Formula & Case & Theory & Remark & E_c − ε(-/0) [eV] & E_c − ε(2-/-) [eV] & ε(-/0) − E_v [eV] & ε(2-/-) − E_v [eV] \\
\hline
interstitial O in non-crystalline InGaZnO4 & at a site where it rests at charge 0 as a peroxide ion, with O bonded to In at 2.15 Å, Ga at 2.20 Å, In at 2.30 Å, and O bonded to Ga at 1.95 Å, Zn at 2.13 Å & HISS & a learned potential made the glass; not checked against measurements, and a related check on crystals missed; a single hole may be bound too weakly; one site in one model; includes a lasting rearrangement of the glass & -0.08 & 1.96 & 3.37 & 1.33 \\